## CsCl-type ruthenium aluminide
GGA-PBE results
net magnetic moment μ: 0.00 Bohr magnetons per atom

## PrFe4P12 [Im-3]
PBE+U results
remark: in its own antiferromagnetic order; 4f moments left out
net magnetic moment μ: 0.00 Bohr magnetons per atom

## EuF3 [Pnma]
AM05 results
net magnetic moment μ: 1.50 Bohr magnetons per atom

## 1T-vanadium diselenide
rev-vdW-DF2 results
net magnetic moment μ: 0.19 Bohr magnetons per atom